DFT results

Hg4SSeTe2 (P3m1) | r2SCAN meta-GGA | calculated Eg 0.00 eV
Rb3Ge3Br2ClI6 (Cm), (001)-plane biaxial strain: -0.75% | DFT (PBEsol) | calculated Eg 0.53 eV
BiAs (R3m) | r2SCAN+D3(BJ) (remark: doubtful: so small a gap may close between the k-points) | calculated Eg 0.04 eV
Al3GaAs4 (P-43m), +1.5% biaxial strain in the (111) plane | GW (G0W0@PBE) | calculated Eg 1.47 eV; vs experiment: unstrained Ga0.25Al0.75As (alloy, F-43m): band gap = 2.0 eV (300 K, indirect, Schottky barrier photoresponse)
HfSi2O6 (C222), at 12 GPa | HSE06 hybrid DFT | calculated Eg 5.87 eV
GaInO3 (R3c) | WC | calculated Eg 1.45 eV; vs experiment: GaInO3 (β-Ga2O3 type, C2/m): band gap = 3.3 eV (approximate)
K2CO3 (P6_3/mmc) | HSE06@PBE | calculated Eg 5.31 eV
Ta3VO10 (Pm), at 9 GPa | DFT-LDA | calculated Eg 1.34 eV
BiAsSTe2, 2D slab | HSE06@PBE | calculated Eg 1.39 eV
ordered In0.75Ga0.25Se0.75S0.25, 2D slab, biaxially strained in plane by +2.4% | HSE06@PBE | calculated Eg 1.74 eV
HfSSe (P2_1/m), +0.8% [001] uniaxial strain | GW (G0W0@PBE) | calculated Eg 1.29 eV
rock-salt BaS (Fm-3m) | GW (G0W0@PBE) | calculated Eg 3.41 eV; vs experiment: band gap = 3.81 eV (NaCl structure, 2 K, indirect, X-Gamma)
Li2Co3NbO8 (R-3m), -3% [1-100] uniaxial strain | r2SCANh | calculated Eg 2.78 eV
SnC2O6 (C222) | DFT (PBE) | calculated Eg 2.56 eV
HfZrSnO6 (P3m1), at 2.5 GPa | HSE06@PBE | calculated Eg 3.96 eV
BaPbNb2O6 (P4/mmm) | DFT (PBEsol) | calculated Eg 0.00 eV
Zn4HfSnO8 (P2/m) | PBE0@PBE | calculated Eg 4.17 eV
TiTaC2 (Pmmn) | r2SCAN meta-GGA | calculated Eg 0.00 eV
Pb2ZnN2 (I4/mmm), at 5 GPa | HSE06 hybrid DFT | calculated Eg 0.00 eV
SrAl2ZrO6 (I-42m) | DFT (PBEsol) | calculated Eg 2.85 eV
ordered In0.5Ga0.5P0.5As0.5 (Pc), P1-type order, 50% pairs of dissimilar atoms | DFT (PBE) | calculated Eg 0.24 eV
Ta2O5 (Cmmm), +4.5% uniaxial strain along [001] | HSE06@PBE | calculated Eg 3.73 eV; vs experiment: unstrained Ta2O5 (phase not stated): band gap = 4.2 eV (300 K)
ordered MoSSe0.5Te0.5 (P3m1), +2% [11-20] uniaxial strain | PBE+D3(BJ) | calculated Eg 0.18 eV
Mo2Re2S7Se (P3m1) | r2SCAN meta-GGA | calculated Eg 0.00 eV
Li3Cu3PAs (P3m1), +1% uniaxial strain along [1-100] | RPBE | calculated Eg 0.00 eV
TaNbAsP (Imm2), at 7.5 GPa | LDA (VWN) | calculated Eg 0.00 eV
AsSbSe2Te, 2D slab | DFT (PBE) | calculated Eg 0.79 eV
La2CrNiO6 (Fm-3m) | r2SCAN meta-GGA | calculated Eg 0.00 eV
rock-salt CaS (Fm-3m) | HSE06@PBE | calculated Eg 3.60 eV; vs experiment: band gap = 4.4 eV (indirect)
ordered Ga0.5In0.5Sb (C2/m) | DFT (PBEsol) | calculated Eg 0.00 eV; vs experiment: Ga0.5In0.5Sb (alloy, F-43m): band gap = 0.34 eV
cubic perovskite KTaO3, (001)-plane biaxial strain: -1% | GW (G0W0@PBE) | calculated Eg 3.21 eV; vs experiment: unstrained KTaO3 (perovskite, Pm-3m): band gap = 3.6 eV
CdSnO2 (P4mm) | rev-vdW-DF2 | calculated Eg 0.59 eV